Compound & Theory & Remark & Log10 of an upper bound on the rate constant in cm³ molecule⁻¹ s⁻¹ (100 °C, high-pressure limit) & Log10 of an upper bound on the rate constant in cm³ molecule⁻¹ s⁻¹ (200 °C, high-pressure limit) & Log10 of an upper bound on the rate constant in cm³ molecule⁻¹ s⁻¹ (300 °C, high-pressure limit) & Log10 of an upper bound on the rate constant in cm³ molecule⁻¹ s⁻¹ (400 °C, high-pressure limit) \\
\hline
SnCl2 + SiHCl → Sn(SiHCl2)Cl (insertion, gas phase) & collision theory for hard spheres 5 Å across & not checked against measurements; no saddle was found, and the real rate may be far lower; may be far slower at low pressure & -9.5 & -9.4 & -9.4 & -9.4 \\
vapor-phase conversion of MoH2Cl3 and BH3 into MoH3Cl2 and BH2Cl by exchange of ligands & collision-limit rate theory on PBE0-D3(BJ)//ωB97X-D3(BJ) & not checked against measurements; no saddle was found, and the real rate may be far lower; the pair may lose H2 instead & -9.6 & -9.5 & -9.4 & -9.4 \\